Computed values

Calculations on Y4MgRuZn2 in R-3m with r²SCAN yield a nearest neighbours (Y–Ru) of 2.82 Å, a nearest neighbours (Y–Zn) of 2.97 Å and a nearest neighbours (Y–Mg) of 3.20 Å. With r2SCAN+rVV10, we obtain for BiPdBa in P6₃/mmc a states at Fermi level with spin-orbit coupling of 0.91 per eV per atom. Calculations on defect chalcopyrite Ga₂CdS₄ in I-4 with r²SCAN yield a shear modulus of 23.2 GPa, a Young's modulus of 59.2 GPa, a Poisson ratio of 0.27, a density of 3.95 g/cm³, a hydrostatic bulk modulus of 43.5 GPa and a universal anisotropy index of 1.2. When it is measured, the density is 4.03 g/cm³ (defect chalcopyrite). Calculations on VCrZn4 in F-43m with r²SCAN yield a volume of 14 Å³/atom.